[BEEF-vdW] cubic In2Ge2O7, Te substituting for Ge, 1 out of 8 (remark: doubtful: it includes the strain energy of another functional's geometry): energy of substitution = 2.93 eV